Calculated properties

The (0001) face of Mg4PdZn2 intermetallic (space group R-3m) (slab thickness = 14.4 Å) was studied in HSE06 (remark: doubtful: it includes the strain energy of another functional's geometry), where its E_surf equals 0.75 J/m2.
A sheet of hafnium zirconium vanadium selenide (Hf2Zr2VSe10) (space group C2/m) (1 ML) was studied in rVV10, where its calculated energy gap equals 0.00 eV.
Within WC, neutral antisite phosphorus on the arsenic sublattice in Al5P4As (space group Cm) (50-atom cell, μi = μi(pure element)) (remark: doubtful: it includes the strain energy of another functional's geometry) is found to have a formation enthalpy of -0.29 eV.
Within r2SCAN+rVV10+SOC, Sn5Ge3Si4 (space group Pm) is found to have an average DOS within approximately ±0.4 eV of the Fermi level of 0.082 states/eV per atom.
Li2SrCaMg2Si2N6 (space group C2) was studied in HSE06, where its calculated energy gap equals 4.23 eV.
Copper-site silver in H2CuSe2O6 (space group P2_1/c) (1 in every 4 substituted) was studied in HSE06 (remark: not the ground state), where its largest on-site spin moment equals 0.773 μB.
The (001) face of beryllium arsenide (BeAs2) (space group P2_1/c) (slab thickness = 11.0 Å) was studied in PET-OMat-S (machine-learned potential), where its E_surf equals 0.82 J/m2.
The (11-20) face of La2PTe (space group R3m) (slab thickness = 4.2 Å) was studied in r2SCAN, where its average DOS within approximately ±0.2 eV of the Fermi level equals 0.691 states/eV per atom.
Within MS1, the (100) face of indium gallium aluminum nitride (In2Ga2AlN5) (space group C2) (slab thickness = 14.8 Å) is found to have a VBM depth below vacuum of 5.22 eV.
The (100) surface of InAl8 (space group I4/mmm) (13.2 Å film) was studied in PBEsol, where its electron work function equals 4.17 eV.
A neutral hafnium vacancy in HfAuAl intermetallic (space group P-6m2) (36-atom cell, μi = μi(pure element)) was studied in TM (remark: doubtful: it includes the strain energy of another functional's geometry), where its formation enthalpy equals 3.10 eV.
Neutral interstitial barium in barium silver gold sulfide (BaAgAuS2) (space group C2/m) (supercell of 30 atoms) was studied in r2SCAN, where its maximum host-atom displacement equals 2.027 Å.